DD-r2SCANH with spin-orbit coupling gives RbAu3Se2 (P-3m1) a bandgap difference (lowest direct − fundamental, DD-r2SCANH) of 0.52 eV.
DD-r2SCANH gives α-beryllium sulphate a bandgap difference (lowest direct − fundamental, DD-r2SCANH) of 0.33 eV.
DD-r2SCANH with spin-orbit coupling predicts that tetragonal InSn2Br5 (I4/mcm, No. 140) has a bandgap difference (lowest direct − fundamental, DD-r2SCANH) of 0.14 eV.
DD-r2SCANH with spin-orbit coupling predicts that trigonal magnesium antimonide (P-3m1, No. 164) has a bandgap difference (lowest direct − fundamental, DD-r2SCANH) of 1.25 eV.
DD-r2SCANH with spin-orbit coupling predicts that monoclinic Bi2W3O10(TeO3)2 (C2/c, No. 15) has a bandgap difference (lowest direct − fundamental, DD-r2SCANH) of 0.05 eV.
DD-r2SCANH with spin-orbit coupling predicts that cubic RhSbSe (P213, No. 198) has a bandgap difference (lowest direct − fundamental, DD-r2SCANH) of 0.36 eV.
DD-r2SCANH with spin-orbit coupling predicts that orthorhombic rubidium tetracyanoplatinate(II) (Imma, No. 74) has a bandgap difference (lowest direct − fundamental, DD-r2SCANH) of 0.00 eV.
DD-r2SCANH with spin-orbit coupling gives rhombohedral AgTaWO6 (R3, No. 146) a bandgap difference (lowest direct − fundamental, DD-r2SCANH) of 0.14 eV.
DD-r2SCANH with spin-orbit coupling predicts that orthorhombic strontium pyroniobate (Cmc21, No. 36) has a bandgap difference (lowest direct − fundamental, DD-r2SCANH) of 0.21 eV.
DD-r2SCANH with spin-orbit coupling predicts that K2Cu2ThS4 (C2/m) has a bandgap difference (lowest direct − fundamental, DD-r2SCANH) of 0.00 eV.
DD-r2SCANH with spin-orbit coupling gives triclinic Te3SeO8 (P-1, No. 2) a bandgap difference (lowest direct − fundamental, DD-r2SCANH) of 0.04 eV.
DD-r2SCANH with spin-orbit coupling gives rhombohedral thallous oxide (R-3m, No. 166) a bandgap difference (lowest direct − fundamental, DD-r2SCANH) of 0.10 eV.
DD-r2SCANH with spin-orbit coupling predicts that tetragonal SnGe2Si (I-42d, No. 122) has a bandgap difference (lowest direct − fundamental, DD-r2SCANH) of 0.11 eV.
DD-r2SCANH with spin-orbit coupling predicts that cubic MoSI (F-43m, No. 216) has a bandgap difference (lowest direct − fundamental, DD-r2SCANH) of 0.16 eV.
DD-r2SCANH with spin-orbit coupling predicts that rhombohedral Sr2SeS (R-3m, No. 166) has a bandgap difference (lowest direct − fundamental, DD-r2SCANH) of 0.62 eV.
DD-r2SCANH with spin-orbit coupling gives rhombohedral Sr2Hf7O16 (R-3, No. 148) a bandgap difference (lowest direct − fundamental, DD-r2SCANH) of 0.23 eV.